compound	space group	method	result
LiAgMgS$_{2}$	P3m1	r2SCAN	calculated bandgap energy 2.00 eV
LaRhSeO$_{6}$	P312	HSE06	calculated E$_{g}$ (direct) 3.68 eV